Calculated properties

## amorphous form of InGaZnO$_4$, O atom (bonded to 3 Ga at 1.83 to 2.11 Å), defect-free, quenched sample 1
r2SCAN results
remark: such values missed their lab check; a learned potential made the glass
C_Q (e²qQ/h) of ¹⁷O: 6.05 MHz
EFG tensor asymmetry: 0.31